First-principles data

Task: estimate the DFT-PBEsol result for diffusion of the pair of substitutional S and a vacancy on Ni sites along the Σ9 (221)[1-10] symmetric tilt grain boundary in CsCl-type NiAl (remark: not checked against measurements).
Answer: E$_{seg}$ relative to the same defect in bulk NiAl (negative = bound) -1.41 eV